Calculations on an O atom (bonded to 2 In and 1 Ga at 1.81 to 2.29 Å) in amorphous form of InGaZnO<sub>4</sub> (pristine, quenched model 3) with r2SCAN with semicore states (remark: such values missed their lab check; a learned potential made the glass) yield a quadrupole coupling C_Q of ¹⁷O of 4.43 MHz.
With rev-vdW-DF2, we obtain for the reaction MoO2Cl* → MoO2* + Cl* on Mo(110) (remark: this method missed its lab check; the saddle is mainly another motion than the bond's breaking) an activation barrier from the adsorbed reactant of 0.22 eV.
With rev-vdW-DF2//r2SCAN+rVV10, we obtain for the reaction O-H* + Hf(MeCp)2Me(OMe) → O-Hf(MeCp)2(OMe)* + CH4 (Hf(MeCp)2Me(OMe) = methoxo(methyl)bis(methylcyclopentadienyl)hafnium) at a full inhibitor layer of aniline (bound by aniline + OH* → C6H6N* + H2O; 4.2 per nm²), less one molecule per cell, on a-HfO<sub>2</sub> with a surface OH coverage of 6.7 per nm² (1.19 nm² of surface per supercell) (remark: not checked against measurements; a surface atom is drawn up, over an unknown barrier; one patch of a glass that a learned potential made) a reaction energy (from the separated reactants to the adsorbed products) of -0.44 eV and a reaction energy (from the separated reactants to the separated products) of -0.59 eV.
With r2SCAN+rVV10, we obtain for benzene adsorbed on hydroxylated α-Al2O3(0001), with 15.3 bridging OH per nm² (coverage 0.73 per nm², intact) a deformation energy of the surface of 0.02 eV, a deformation energy of the adsorbate of 0.00 eV, an interaction energy of the deformed adsorbate and surface of -0.50 eV and a nonlocal dispersion term of the adsorption energy of -0.31 eV.
Calculations on α-cristobalite SiO2(101) (4.9 single silanols per nm²) with adsorbed AlCl3 (0.61 intact molecules per nm²) with rev-vdW-DF2//r2SCAN+rVV10 (remark: the same calculation in r2SCAN+rVV10 missed its lab check; counts from the monomer, though the vapour can be largely dimers) yield an adsorption energy (negative if bound) of -1.52 eV.
With r2SCAN on HSE06 geometries, we obtain for a defect pair of a carbon-for-oxygen substitution and a missing oxygen atom in beta-Ga<sub>2</sub>O<sub>3</sub> (charge +1, spin 1/2, on the O site with 3 Ga at a mean 1.91 Å and the O site with 4 Ga at a mean 2.01 Å, about Cs symmetry, nucleus: Ga with 4 O at 1.82 to 1.86 Å, 4.47 Å from the atom with the most spin, mean of 2 alike) (remark: this charge is never the stable one) a quadrupole coupling eQVzz/h of ⁶⁹Ga of 16.0 MHz and a net spin on the atom (in its Voronoi cell) of 0.003 electrons.
Calculations on the reaction Hf(NMe2)4 → Hf(NMe2)3* + NMe2* (dissociative adsorption) on W(110), with half a layer of O in threefold hollows (2×1) (1.13 nm² cell) with r2SCAN+rVV10 yield a zero-point correction to the reaction energy (from the separated reactants to the product) of 0.03 eV.
With HSE06//r2SCAN+rVV10, we obtain for the reaction H(g) → H(surface) on H-covered Si(100) at 10.2 H atoms/nm², starting from the clean p(2×2) buckled-dimer surface (periodic surface cell, 1.18 nm² in area) (remark: r2SCAN+rVV10 missed its lab check on metals; a rebuilt layer, which a real surface needn't reach) a mean reaction energy (from zero up to this coverage) of -3.02 eV.